DFT results

crystal & system & functional & remark & core-level Mo 3d5/2 binding-energy shift (relative to Mo bonded to O and 4 Cl in gaseous MoOCl4, after adding the adsorbate-free surface's work function) [eV] \\
\hline
Ru(0001) (clean surface) & Mo atom (in ClMoO; bonded to O and Cl, and to 2 Ru of the surface) of reacted MoOCl4 (split into ClMoO (on Ru) and 3 × Cl (on Ru)), coverage 0.99 × 10¹⁴ cm⁻² & PBEsol ΔSCF on r2SCAN+rVV10 geometries & not checked against measurements; other products may be lower; less sure for a transition metal in a compound & -5.85 \\